{"compound": "ZrO₂ (polar orthorhombic, No. 29) doped with Ca and Nb on 6.25% and 12.5% of the cation sites respectively", "system": "0 GPa, Zr₂₆Nb₄Ca₂O₆₄ quasirandom supercell, single configuration, single domain, 1-axis on the long axis, 3-axis on the polarization vector as defined from cubic fluorite", "method": "PBEsol", "remark": "not checked against measurements", "stiffness tensor element c11 [GPa]": 322, "stiffness tensor element c22 [GPa]": 356, "stiffness tensor element c33 [GPa]": 357, "stiffness tensor element c23 [GPa]": 124, "stiffness tensor element c13 [GPa]": 106, "stiffness tensor element c12 [GPa]": 127}
{"compound": "Pca2₁ ZrO₂ with Ce on 12.5% of cation sites, the dopants filling neighbouring cation planes one after another along a", "system": "stress-free Zr₂₈Ce₄O₆₄ cell, monodomain, 1 = long axis, 3 = polarization direction with fluorite as the nonpolar reference", "method": "PBEsol", "remark": "not checked against measurements", "stiffness tensor element c11 [GPa]": 340, "stiffness tensor element c22 [GPa]": 358, "stiffness tensor element c33 [GPa]": 339, "stiffness tensor element c23 [GPa]": 122, "stiffness tensor element c13 [GPa]": 112, "stiffness tensor element c12 [GPa]": 145}
{"compound": "Hf₀.₅Zr₀.₅O₂ (polar orthorhombic, No. 29) doped with Ga and P on 6.25% and 6.25% of the cation sites respectively", "system": "0 GPa, Hf₁₄Zr₁₄Ga₂P₂O₆₄ quasirandom supercell, single configuration, single domain, 1-axis on the long axis, 3-axis on the polarization vector as defined from cubic fluorite", "method": "PBEsol", "remark": "not checked against measurements", "stiffness tensor element c11 [GPa]": 293, "stiffness tensor element c22 [GPa]": 313, "stiffness tensor element c33 [GPa]": 321, "stiffness tensor element c23 [GPa]": 128, "stiffness tensor element c13 [GPa]": 109, "stiffness tensor element c12 [GPa]": 114}
{"compound": "wurtzite ZnS containing 41.7 at.% magnesium relative to total cations", "system": "unstressed single-domain crystal, disorder represented by a single Zn₂₈Mg₂₀S₄₈ quasirandom cell", "method": "r²SCAN+rVV10", "remark": "not checked against measurements", "stiffness tensor element c11 [GPa]": 110, "stiffness tensor element c12 [GPa]": 57, "stiffness tensor element c13 [GPa]": 47, "stiffness tensor element c33 [GPa]": 122, "stiffness tensor element c44 [GPa]": 23}
{"compound": "ZrO₂ (polar orthorhombic, No. 29) doped with Y and W on 6.25% and 3.12% of the cation sites respectively", "system": "0 GPa, Zr₂₉Y₂WO₆₄ quasirandom supercell, single configuration, single domain, 1-axis on the long axis, 3-axis on the polarization vector as defined from cubic fluorite", "method": "LDA", "remark": "not checked against measurements", "stiffness tensor element c11 [GPa]": 386, "stiffness tensor element c22 [GPa]": 382, "stiffness tensor element c33 [GPa]": 363, "stiffness tensor element c23 [GPa]": 130, "stiffness tensor element c13 [GPa]": 125, "stiffness tensor element c12 [GPa]": 160}
{"compound": "HfO₂ (polar orthorhombic, No. 29) doped with Sr and Nb on 6.25% and 12.5% of the cation sites respectively", "system": "0 GPa, Hf₂₆Nb₄Sr₂O₆₄ quasirandom supercell, single configuration, single domain, 1-axis on the long axis, 3-axis on the polarization vector as defined from cubic fluorite", "method": "LDA", "remark": "not checked against measurements", "stiffness tensor element c11 [GPa]": 372, "stiffness tensor element c22 [GPa]": 385, "stiffness tensor element c33 [GPa]": 392, "stiffness tensor element c23 [GPa]": 138, "stiffness tensor element c13 [GPa]": 127, "stiffness tensor element c12 [GPa]": 152}
{"compound": "wurtzite GaN with Mg on 37.5% of the cation sites and Mo on 12.5% of the cation sites", "system": "stress-free, one quasi-random Ga24Mg18Mo6N48 cell, single domain", "method": "HSE06", "remark": "not checked against measurements", "stiffness tensor element c11 [GPa]": 242, "stiffness tensor element c12 [GPa]": 104, "stiffness tensor element c13 [GPa]": 79, "stiffness tensor element c33 [GPa]": 185, "stiffness tensor element c44 [GPa]": 67}
{"compound": "polar orthorhombic (Pca21) Hf₀.₇₅Zr₀.₂₅O₂ with Ca on 3.12% of the cation sites and compensating vacancies on 1.56% of the O sites", "system": "0 GPa, Hf₂₃Zr₈CaO₆₃ quasirandom supercell, single configuration, single domain, 1-axis on the long axis, 3-axis on the polarization vector as defined from cubic fluorite", "method": "r²SCAN+rVV10", "remark": "not checked against measurements", "stiffness tensor element c11 [GPa]": 387, "stiffness tensor element c22 [GPa]": 394, "stiffness tensor element c33 [GPa]": 389, "stiffness tensor element c23 [GPa]": 129, "stiffness tensor element c13 [GPa]": 119, "stiffness tensor element c12 [GPa]": 153}
{"compound": "wurtzite ZnS containing 16.7 at.% cadmium relative to total cations", "system": "unstressed single-domain crystal, disorder represented by a single Zn₄₀Cd₈S₄₈ quasirandom cell", "method": "PBEsol", "remark": "not checked against measurements", "stiffness tensor element c11 [GPa]": 117, "stiffness tensor element c12 [GPa]": 58, "stiffness tensor element c13 [GPa]": 47, "stiffness tensor element c33 [GPa]": 137, "stiffness tensor element c44 [GPa]": 26}
{"compound": "polar orthorhombic (Pca21) HfO2 with La on 12.5% of the cation sites and compensating vacancies on 3.12% of the O sites", "system": "(001) film at +2% biaxial strain, one quasi-random Hf28La4O62 cell, single domain, axis 1 the long one and 3 along the polarization as counted from fluorite", "method": "LDA", "remark": "not checked against measurements; the polar phase is strongly distorted", "stiffness tensor element c11 [GPa]": 265, "stiffness tensor element c22 [GPa]": 344, "stiffness tensor element c33 [GPa]": 349, "stiffness tensor element c23 [GPa]": 122, "stiffness tensor element c13 [GPa]": 101, "stiffness tensor element c12 [GPa]": 95}
{"compound": "wurtzite Zn0.67Mg0.33O with Sc on 12.5% of the cation sites and compensating vacancies on 6.25% of the cation sites", "system": "stress-free, one quasi-random Zn23Mg16Sc6O48 cell, single domain", "method": "r²SCAN+rVV10", "remark": "not checked against measurements", "stiffness tensor element c11 [GPa]": 168, "stiffness tensor element c12 [GPa]": 110, "stiffness tensor element c13 [GPa]": 89, "stiffness tensor element c33 [GPa]": 65, "stiffness tensor element c44 [GPa]": 48}
{"compound": "polar orthorhombic (Pca21) ZrO₂ with Tb on 12.5% of the cation sites and compensating vacancies on 3.12% of the O sites", "system": "0 GPa, Zr₂₈Tb₄O₆₂ quasirandom supercell, single configuration, single domain, 1-axis on the long axis, 3-axis on the polarization vector as defined from cubic fluorite", "method": "HSE06", "remark": "not checked against measurements; a more distorted form of the stress-free polar phase is lower", "stiffness tensor element c11 [GPa]": 322, "stiffness tensor element c22 [GPa]": 368, "stiffness tensor element c33 [GPa]": 382, "stiffness tensor element c23 [GPa]": 132, "stiffness tensor element c13 [GPa]": 106, "stiffness tensor element c12 [GPa]": 131}
{"compound": "polar orthorhombic HfO₂ (space group Pca2_1) with 12.5% of the cations replaced by La and 6.25% of the anions replaced by F", "system": "0 GPa, Hf₂₈La₄O₆₀F₄ quasirandom supercell, single configuration, single domain, 1-axis on the long axis, 3-axis on the polarization vector as defined from cubic fluorite", "method": "LDA", "remark": "not checked against measurements", "stiffness tensor element c11 [GPa]": 365, "stiffness tensor element c22 [GPa]": 361, "stiffness tensor element c33 [GPa]": 374, "stiffness tensor element c23 [GPa]": 145, "stiffness tensor element c13 [GPa]": 135, "stiffness tensor element c12 [GPa]": 151}
{"compound": "HfO₂ (polar orthorhombic, No. 29) doped with Ca and Ta on 6.25% and 12.5% of the cation sites respectively", "system": "0 GPa, Hf₂₆Ta₄Ca₂O₆₄ quasirandom supercell, single configuration, single domain, 1-axis on the long axis, 3-axis on the polarization vector as defined from cubic fluorite", "method": "r2SCAN", "remark": "not checked against measurements; the atoms moved further after the cell was relaxed, which leaves some stress", "stiffness tensor element c11 [GPa]": 345, "stiffness tensor element c22 [GPa]": 391, "stiffness tensor element c33 [GPa]": 378, "stiffness tensor element c23 [GPa]": 127, "stiffness tensor element c13 [GPa]": 98, "stiffness tensor element c12 [GPa]": 132}
{"compound": "polar orthorhombic (Pca21) ZrO₂ with Pr on 12.5% of the cation sites and compensating vacancies on 3.12% of the O sites", "system": "0 GPa, Zr₂₈Pr₄O₆₂ quasirandom supercell, single configuration, single domain, 1-axis on the long axis, 3-axis on the polarization vector as defined from cubic fluorite", "method": "HSE06", "remark": "not checked against measurements; the polar phase is strongly distorted", "stiffness tensor element c11 [GPa]": 279, "stiffness tensor element c22 [GPa]": 386, "stiffness tensor element c33 [GPa]": 370, "stiffness tensor element c23 [GPa]": 128, "stiffness tensor element c13 [GPa]": 80, "stiffness tensor element c12 [GPa]": 108}
{"compound": "HfO₂ (polar orthorhombic, No. 29) doped with Sr and Nb on 3.12% and 6.25% of the cation sites respectively", "system": "0 GPa, Hf₂₉Nb₂SrO₆₄ quasirandom supercell, single configuration, single domain, 1-axis on the long axis, 3-axis on the polarization vector as defined from cubic fluorite", "method": "HSE06", "remark": "not checked against measurements", "stiffness tensor element c11 [GPa]": 347, "stiffness tensor element c22 [GPa]": 403, "stiffness tensor element c33 [GPa]": 394, "stiffness tensor element c23 [GPa]": 129, "stiffness tensor element c13 [GPa]": 98, "stiffness tensor element c12 [GPa]": 133}